Simulation summary

Task: estimate the r2SCAN result for CaNpZrO6 (space group P-31c).
Answer: electron effective mass m* 28.00 m_0